First-principles data

With PBEsol, we obtain for ScAlB2O6 in No. 148 (temperature: 300, grain: 20) a lattice thermal conductivity along the most conductive direction at 300 K from the Boltzmann transport equation with PBEsol of 19.76 W m-1 K-1, an average κ_L at 300 K without isotope scattering (PBEsol, phonon BTE) of 18.95 W m-1 K-1, a four-phonon scattering fraction for heat-carrying phonons at 300 K (BTE, PBEsol) of 3.0 %, a phonon mean free path at 50% cumulative lattice thermal conductivity at 300 K (BTE, PBEsol) of 40.4 nm, an a-axis lattice thermal conductivity at 300 K (BTE, PBEsol) of 19.76 W m-1 K-1 and a BTE-calculated LTC parallel to the b axis at 300 K using the PBEsol functional of 19.76 W m-1 K-1.
With PBEsol, we obtain for orthorhombic BeSiN2 (temperature: 300) a lattice thermal conductivity along the most conductive direction at 300 K from the Boltzmann transport equation with PBEsol of 159.87 W m-1 K-1, an average κ_L at 300 K without isotope scattering (PBEsol, phonon BTE) of 163.62 W m-1 K-1, a four-phonon scattering fraction for heat-carrying phonons at 300 K (BTE, PBEsol) of 1.7 %, a phonon mean free path at 50% cumulative lattice thermal conductivity at 300 K (BTE, PBEsol) of 225.1 nm, an a-axis lattice thermal conductivity at 300 K (BTE, PBEsol) of 159.15 W m-1 K-1 and a BTE-calculated LTC parallel to the b axis at 300 K using the PBEsol functional of 153.50 W m-1 K-1.
With PBEsol, we obtain for K3LiSi4 in Pnma (temperature: 300) a lattice thermal conductivity along the most conductive direction at 300 K from the Boltzmann transport equation with PBEsol of 0.59 W m-1 K-1, an average κ_L at 300 K without isotope scattering (PBEsol, phonon BTE) of 0.57 W m-1 K-1, a four-phonon scattering fraction for heat-carrying phonons at 300 K (BTE, PBEsol) of 10.0 %, a phonon mean free path at 50% cumulative lattice thermal conductivity at 300 K (BTE, PBEsol) of 8.0 nm, an a-axis lattice thermal conductivity at 300 K (BTE, PBEsol) of 0.59 W m-1 K-1 and a BTE-calculated LTC parallel to the b axis at 300 K using the PBEsol functional of 0.59 W m-1 K-1.
Calculations on AgAuGaAlTe4 in I-4 (temperature: 300) with PBEsol yield a lattice thermal conductivity along the most conductive direction at 300 K from the Boltzmann transport equation with PBEsol of 1.09 W m-1 K-1, an average κ_L at 300 K without isotope scattering (PBEsol, phonon BTE) of 1.05 W m-1 K-1, a four-phonon scattering fraction for heat-carrying phonons at 300 K (BTE, PBEsol) of 27.3 %, a phonon mean free path at 50% cumulative lattice thermal conductivity at 300 K (BTE, PBEsol) of 50.0 nm, an a-axis lattice thermal conductivity at 300 K (BTE, PBEsol) of 1.09 W m-1 K-1 and a BTE-calculated LTC parallel to the b axis at 300 K using the PBEsol functional of 1.09 W m-1 K-1.
With PBEsol, we obtain for ZnGeN2 in No. 26 (temperature: 300, grain: 20) a lattice thermal conductivity along the most conductive direction at 300 K from the Boltzmann transport equation with PBEsol of 83.43 W m-1 K-1, an average κ_L at 300 K without isotope scattering (PBEsol, phonon BTE) of 81.07 W m-1 K-1, a four-phonon scattering fraction for heat-carrying phonons at 300 K (BTE, PBEsol) of 4.3 %, a phonon mean free path at 50% cumulative lattice thermal conductivity at 300 K (BTE, PBEsol) of 447.9 nm, an a-axis lattice thermal conductivity at 300 K (BTE, PBEsol) of 83.43 W m-1 K-1 and a BTE-calculated LTC parallel to the b axis at 300 K using the PBEsol functional of 60.92 W m-1 K-1.
With PBEsol, we obtain for MgAg2GeTe4 in No. 82 (temperature: 300) a lattice thermal conductivity along the most conductive direction at 300 K from the Boltzmann transport equation with PBEsol of 1.11 W m-1 K-1, an average κ_L at 300 K without isotope scattering (PBEsol, phonon BTE) of 1.10 W m-1 K-1, a four-phonon scattering fraction for heat-carrying phonons at 300 K (BTE, PBEsol) of 26.0 %, a phonon mean free path at 50% cumulative lattice thermal conductivity at 300 K (BTE, PBEsol) of 44.4 nm, an a-axis lattice thermal conductivity at 300 K (BTE, PBEsol) of 1.11 W m-1 K-1 and a BTE-calculated LTC parallel to the b axis at 300 K using the PBEsol functional of 1.11 W m-1 K-1.
Calculations on CdZnSb2 in P21/c (temperature: 300) with PBEsol yield a lattice thermal conductivity along the most conductive direction at 300 K from the Boltzmann transport equation with PBEsol of 0.97 W m-1 K-1, an average κ_L at 300 K without isotope scattering (PBEsol, phonon BTE) of 0.84 W m-1 K-1, a four-phonon scattering fraction for heat-carrying phonons at 300 K (BTE, PBEsol) of 19.7 %, a phonon mean free path at 50% cumulative lattice thermal conductivity at 300 K (BTE, PBEsol) of 45.1 nm, an a-axis lattice thermal conductivity at 300 K (BTE, PBEsol) of 0.83 W m-1 K-1 and a BTE-calculated LTC parallel to the b axis at 300 K using the PBEsol functional of 0.76 W m-1 K-1.
With PBEsol, we obtain for TaBO4 in No. 141 (temperature: 300) a lattice thermal conductivity along the most conductive direction at 300 K from the Boltzmann transport equation with PBEsol of 52.13 W m-1 K-1, an average κ_L at 300 K without isotope scattering (PBEsol, phonon BTE) of 46.31 W m-1 K-1, a four-phonon scattering fraction for heat-carrying phonons at 300 K (BTE, PBEsol) of 2.4 %, a phonon mean free path at 50% cumulative lattice thermal conductivity at 300 K (BTE, PBEsol) of 198.5 nm, an a-axis lattice thermal conductivity at 300 K (BTE, PBEsol) of 43.18 W m-1 K-1 and a BTE-calculated LTC parallel to the b axis at 300 K using the PBEsol functional of 43.18 W m-1 K-1.
With PBEsol, we obtain for Ag2MgSiTe4 in I-42m (temperature: 300) a lattice thermal conductivity along the most conductive direction at 300 K from the Boltzmann transport equation with PBEsol of 1.21 W m-1 K-1, an average κ_L at 300 K without isotope scattering (PBEsol, phonon BTE) of 1.11 W m-1 K-1, a four-phonon scattering fraction for heat-carrying phonons at 300 K (BTE, PBEsol) of 25.8 %, a phonon mean free path at 50% cumulative lattice thermal conductivity at 300 K (BTE, PBEsol) of 18.4 nm, an a-axis lattice thermal conductivity at 300 K (BTE, PBEsol) of 1.21 W m-1 K-1 and a BTE-calculated LTC parallel to the b axis at 300 K using the PBEsol functional of 1.21 W m-1 K-1.
With PBEsol, we obtain for Cu2O in No. 224 (temperature: 300, grain: 50) a lattice thermal conductivity along the most conductive direction at 300 K from the Boltzmann transport equation with PBEsol of 2.92 W m-1 K-1, an average κ_L at 300 K without isotope scattering (PBEsol, phonon BTE) of 2.95 W m-1 K-1, a four-phonon scattering fraction for heat-carrying phonons at 300 K (BTE, PBEsol) of 28.2 %, a phonon mean free path at 50% cumulative lattice thermal conductivity at 300 K (BTE, PBEsol) of 5.2 nm, an a-axis lattice thermal conductivity at 300 K (BTE, PBEsol) of 2.92 W m-1 K-1 and a BTE-calculated LTC parallel to the b axis at 300 K using the PBEsol functional of 2.92 W m-1 K-1. When it is measured, the thermal conductivity is 0.0558 W/(cm K) (299.6 K, 99.96% pure, large single crystal).